Simulation summary

1. monoclinic ScGa₂AlO₆ [C2/c, No. 15]: SevenNet-l3i5+D3(BJ) (machine-learned potential) bulk elastic modulus 168 GPa
2. hexagonal HfRu₆Zn [P6̄m2, No. 187]: MACE-MPA-0 (machine-learned potential) bulk elastic modulus 199 GPa
3. hexagonal Y₂CuAl₃ [P6₃/mmc, No. 194]: SevenNet-l3i5 (machine-learned potential) bulk elastic modulus 74 GPa
4. Mn3Fe8Si5 [Pm-3m]: MACE-MPA-0 (machine-learned potential) bulk elastic modulus 191 GPa
5. trigonal BaHfAs₂O₈ [P3̄, No. 147]: GGA-PBEsol bulk elastic modulus 33 GPa
6. tetragonal ordered BaMg₀.₅Cd₀.₅ [P4/mmm, No. 123]: BEEF-vdW bulk elastic modulus 18 GPa
7. tetragonal MgCu₂SnSe₄ [P4̄2m, No. 111]: GGA-PBEsol bulk elastic modulus 61 GPa
8. cubic ordered Al₀.₇₅Ga₀.₂₅As [P4̄3m, No. 215]: r2SCAN meta-GGA bulk elastic modulus 76 GPa
9. monoclinic CaYS₂ [C2/m, No. 12]: PET-OMat-S (machine-learned potential) bulk elastic modulus 71 GPa
10. monoclinic ordered Mo₀.₅W₀.₅Ni₄ [P2/m, No. 10]: r2SCAN meta-GGA bulk elastic modulus 212 GPa
11. tetragonal Nb₈W [I4/mmm, No. 139]: GGA-PBEsol bulk elastic modulus 193 GPa
12. triclinic ordered Mg₀.₁Zn₀.₃Cd₀.₆S₀.₂Te₀.₈ [P1, No. 1]: PET-MAD-S 1.6 (machine-learned potential) bulk elastic modulus 43 GPa